Computed values

Cs2BaMg2S4 (C2/m) was studied in PBEsol, where its static dielectric constant equals 9.3.

Zn2CdMgS4 (R3m, no. 160) (-3.6% uniaxial deformation along [11-20], cell otherwise fixed) was studied in PBEsol, where its static dielectric constant equals 8.4.

Within PBEsol, HfTiSi2S8 (I-4m2) (-0.75% uniaxial strain along [100]) (remark: doubtful) is found to have a static dielectric constant of 18.6.

Within r²SCAN, InAlK2O4 (P2/m, no. 10) is found to have a static dielectric constant of 12.1.

RbICl2 (P6_3/mmc, no. 194) was studied in GAM, where its static dielectric constant equals 5.9.

Within PBEsol, ZnCdMgSe3 (Imm2, no. 44) (remark: doubtful) is found to have a static dielectric constant of 9.5.

SnY2MgO6 (R-3, no. 148) was studied in LDA, where its static dielectric constant equals 15.7.

Within PBEsol, Ca2ThS4 (Cmmm) (-1.5% uniaxial strain along [001]) is found to have a static dielectric constant of 11.8.

KNO2 (C2) was studied in PBEsol, where its static dielectric constant equals 5.3. As measured, KNO2 (phase not stated) has a static permittivity of 25 (305 K).

Within PBEsol, Al3In2As3P2 (R3m, no. 160) (at 4.5 gigapascals) is found to have a static dielectric constant of 11.9.

Zn5S4Se (R3m) was studied in PBEsol, where its static dielectric constant equals 9.3.

V2LuLaO8 (I-4m2, no. 119) ((001) biaxial strain, ε∥ = +1%, ε⊥ = 0) was studied in r²SCAN, where its static dielectric constant equals 13.4.

Within PBEsol, HfSiSe4 (I4_1/amd, no. 141) (remark: doubtful) is found to have a static dielectric constant of 18.6.

Sr2GeO4 (Ama2, no. 40) was studied in r2SCAN+D3(BJ), where its static dielectric constant equals 12.1.

Within r2SCAN+D3(BJ)-ATM, CdAg2TiS4 (I-4) is found to have a static dielectric constant of 11.0.

Within PBEsol, CdZn2BeSe4 (P-42m, no. 111) (at the lattice parameters of BeZn2CdS4) is found to have a static dielectric constant of 9.0.

ZnMgSSe (R3m, no. 160) ((10-10) biaxial strain, ε∥ = +3%, ε⊥ = 0) was studied in r²SCAN, where its static dielectric constant equals 8.7.

Within r²SCAN, K2Rb4OTe2 (I4/mmm, no. 139) is found to have a static dielectric constant of 9.1.

Li2Cs3Br5 (Imm2, no. 44) was studied in r²SCAN, where its static dielectric constant equals 6.9.

Within r²SCAN, KRb2InCl6 (R-3) (on the lattice of Cs2KInCl6) is found to have a static dielectric constant of 7.2.

SrSnO3 (Imma) (+2.25% shear strain between [001] and [100]) was studied in r²SCAN, where its static dielectric constant equals 16.8. Experiment gives unstrained SrSnO3 (perovskite, Pnma) a static permittivity of 18 (ceramic, 293 K, at 1 MHz).

Within PBEsol, AcLaLi4K2As4 (C2/m, no. 12) ((001) biaxial strain, ε∥ = +1%, ε⊥ = 0) (remark: doubtful) is found to have a static dielectric constant of 21.1.

Within PBEsol, HgCdMgS3 (Imm2, no. 44) (remark: doubtful) is found to have a static dielectric constant of 11.4.

Within PBEsol, GaO (Immm, no. 71) is found to have a static dielectric constant of 15.4.